Computed values

r²SCAN+rVV10 predicts that the reaction O-H* + Si2H6 → O-SiH2(SiH3)* + H2 on methylated a-SiO2 (SiOCH model) with 2.8 Si-CH3 and 1.4 OH per nm² (1.45 nm² cell) (remark: this method missed its lab check on barriers; one patch of a glass that a learned potential made; the slab may have a lower form) has an activation barrier from the adsorbed state of 1.58 eV and an apparent activation energy relative to the separated reactants of 1.18 eV.
LAK ΔSCF on r²SCAN geometries gives an O atom (bonded to 3 Hf at 1.98 to 2.31 Å; 4.9 Å from the defect's centre; 4.4 Å into the amorphous HfO2 from the electrode's outer plane) at an O vacancy (4.2 Å into the amorphous HfO2 from the electrode's outer plane) in a stack of TiN(001)/a-HfO2/TiN(001) (+5.2 O/nm²) (remark: atoms' shifts narrowly missed their lab check; one small model of the interface; the stack has a lower, rebuilt form; includes a wider rearrangement of the stack; the oxide's binding energies are probably too high) an O 1s core-electron binding energy (CEBE) from the Fermi level, with one-line calibration to experiment of 530.60 eV.
PBE0-D3(BJ)/SMD//B3LYP-D4 gives H3O⁺-mediated Al–O bond hydrolysis in AlF2(H2O)–OAl(OH)2(H2O) (Al2O3 cluster model) in aqueous solution (3 further explicit waters, etchant at 1 mol/L, hydrolysis) (remark: this method missed its lab check; the change with temperature is unreliable; the metal has fewer neighbors than in many solids, so may react far more easily than its film; the metal may hold too few waters; ωB97M-V's barriers on metals are below measured ones; forms with a further bridge, which can be much lower, were left out) a per-bond log10 TST rate (rate in s⁻¹) for 1 M etchant at T = 80 °C of 5.3 and a per-bond log10 TST rate (rate in s⁻¹) for 1 M etchant at T = 160 °C of 6.5.
rev-vdW-DF2//r²SCAN+rVV10 predicts that the reaction Mo(CO)6 → MoC6O6* (in which its C bonds to the surface's O) on hydroxylated monoclinic ZrO2(-111), with 4.5 bridging OH per nm² (1.33 nm² cell) (remark: not checked against measurements) has a reaction energy from the separated reactants to the adsorbed products of -0.30 eV.